We ran LDA on V_Be^{×} (site 1 of 5) in Be5O4S in R3m, no. 160 (40-atom cell, chemical potentials of the pure elements) (remark: doubtful: it includes the strain energy of another functional's geometry) and found that its formation energy is 4.18 eV.

When Pb_Sb in trigonal antimony triiodide (1 out of 8) is calculated with LDA (remark: doubtful: it includes the strain energy of another functional's geometry), the substitution energy E_sub is 0.09 eV.

When a sheet of PbS2Sn in Amm2, no. 38 (3 monolayers) is calculated with rVV10 (remark: doubtful), the electron affinity is 2.90 eV.

We ran PBE on V_Ge^{×} (next to 3 Ge and 1 Sn) in ordered Sn0.25Ge0.75 in R3m, no. 160 (28-atom simulation cell) and found that its average DOS within approximately ±0.4 eV of the Fermi level is 0.248 states/eV per atom.

When Bi3S2SbSeTe3 in Cm, no. 8 is calculated with HSE06@PBE, the calculated band gap Eg is 0.94 eV.

We ran HSE06@PBE on an ilmenite magnesium metastannate(11-20) slab (10.5 Å thick layer) and found that its calculated direct band gap is 3.080 eV.

We ran PBE on Ge2MoSi2W in P4mm, no. 99 and found that its lattice parameter a is 3.283 angstrom and its lattice parameter c is 8.083 angstrom.

We ran SevenNet-l3i5 (machine-learned potential) on an AgLaO2(11-20) slab in R-3m, no. 166 (7.6 Å thick layer) and found that its E_surf is 0.60 J m-2.

We ran r²SCAN on an ordered Na0.5K0.5Cl(11-20) slab in R-3m, no. 166 (10.6 Å thick layer) and found that its electron affinity is 1.17 eV.

When Ag3Cu3Sn2 in Pmm2, no. 25 is calculated with MACE-MPA-0 (machine-learned potential), the B0 is 79 GPa.

When a neutral Si vacancy (site 2 of 4) in PbSi4C5 in R3m (30-atom cell) is calculated with PBE (remark: doubtful: the moment doesn't fit the electron count, so bands are partly filled on this k-mesh), the net spin magnetisation per cell is 1.125 μ_B and the largest single-site spin moment (m_max) is 0.275 μ_B.

We ran MACE-MPA-0 (machine-learned potential) on KNaPt4S3Se3 in Cm, no. 8 and found that its atomic volume is 24.0 Å³/atom.

When ferroelectric LN is calculated with PBE, the E_f is -2.57 eV per atom. When LiNbO3 (R3c) is measured, the formation enthalpy is -1338 kJ/mol.

We ran HSE06@PBE on m-hafnia and found that its calculated widest band gap in the vicinity of the Fermi level is 5.900 eV and its calculated energy gap between occupied and unoccupied states is 5.900 eV. Measurements on it find a band gap of 5.7 eV (monoclinic).

We ran rSCAN on V_Ge^{×} (site 1 of 3) in ordered Sn0.25Ge0.75O2 in P2, no. 3 (24-atom simulation cell) and found that its net spin magnetisation per cell is 4 μ_B and its largest single-site spin moment (m_max) is 0.641 μ_B.

When Co2Fe5Ni2Pt in P4mm, no. 99 is calculated with SevenNet-0 (machine-learned potential), the C44 is 74.73 GPa and the Poisson's ratio (Hill) is 0.326.

We ran AM05 on the (110) surface of CaAu2Cd in Fm-3m (7.3 Å film) and found that its work function is 3.13 eV.

We ran PBEsol on Pt_Cu in Bi2Cu in I4/mcm, no. 140 (1 out of 8) and found that its lattice parameter a is 7.101 angstrom, its lattice parameter c is 5.574 angstrom, its average of the 10 shortest interatomic distances from the doping site is 2.962 angstrom and its atomic volume change ΔΩ/Ω0 is 0.239 %.

When Si4TaTi in P21/m, no. 11 is calculated with LDA (remark: doubtful: it includes the strain energy of another functional's geometry), the E_f is -0.50 eV per atom.

When Pb_Sb in Ge2SbTe5Y in P3m1, no. 156 (25% Pb doping) is calculated with rVV10, the lattice parameter a is 4.333 angstrom, the lattice parameter c is 17.74 angstrom, the average of the 6 shortest interatomic distances from the doping site is 3.260 angstrom and the atomic volume change ΔΩ/Ω0 is 1.045 %.

When V_S^{×} (next to 3 W) in ordered W0.5Mo0.5S2 in P-6m2, no. 187 (24-atom cell, chemical potentials of the pure elements) is calculated with vdW-DF-C09 (remark: doubtful: it includes the strain energy of another functional's geometry), the formation energy is 3.72 eV.

We ran PBEsol+D3 on Al_Sn in CdF6Sn in R-3, no. 148 (1 out of 4) and found that its calculated widest band gap in the vicinity of the Fermi level is 3.627 eV and its calculated energy gap between occupied and unoccupied states is 0.000 eV.

We ran PBEsol on Si_i^{×} in HfSSi in P4/nmm, no. 129 (24-atom supercell at -1% equibiaxial strain parallel to (001), pure elements as reservoirs) and found that its formation energy is 5.51 eV.

When the (010) surface of Ta2Mo3 in Fmmm (4.6 Å film) is calculated with MACE-MPA-0 (machine-learned potential), the E_surf is 2.48 J m-2.

When the (111) surface of antifluorite Rb2S in Fm-3m (4.5 Å film) is calculated with PET-OMat-S (machine-learned potential), the E_surf is 0.15 J m-2.

We ran r²SCAN+rVV10 on As_Se (site 5 of 5) in ordered PtS0.25Se1.75 in Pm, no. 6 (14.3% As doping) and found that its lattice parameter a is 4.939 angstrom, its unit cell dimension b is 7.471 angstrom, its lattice parameter c is 6.477 angstrom, its average of the 3 shortest interatomic distances from the doping site is 2.505 angstrom and its atomic volume change ΔΩ/Ω0 is -5.130 %.

When a NiPt(10-10) slab in R-3m, no. 166 (3.9 Å thick layer) is calculated with PBEsol, the mean NN distance is 2.473 angstrom, the film thickness t from the outermost nuclear positions is 2.813 angstrom and the shortest nearest-neighbor distance is 2.378 angstrom.

When a tetragonal yttrium oxyfluoride(100) slab (7.6 Å thick layer) is calculated with LDA (remark: doubtful: it includes the strain energy of another functional's geometry), the E_surf is 1.20 J m-2.

We ran WC on the (110) surface of Ti2AuCu in P4mm (4.5 Å film) (remark: doubtful: it includes the strain energy of another functional's geometry) and found that its E_surf is 2.02 J m-2.

We ran PBEsol on a NbSi6Ta2(001) slab in C222, no. 21 (6.6 Å thick layer) (remark: doubtful: it includes the strain energy of another functional's geometry) and found that its E_surf is 2.72 J m-2.

We ran PET-OMAD-S (machine-learned potential) on CNTi4 in I-4m2, no. 119 and found that its E_f is -1.09 eV per atom.

When Al_Ga^{×} in ordered Ga0.5Al0.5N in P3m1, no. 156 (36-atom supercell at +0.5% equibiaxial strain parallel to (0001), pure elements as reservoirs) is calculated with PBEsol, the formation energy is -1.79 eV.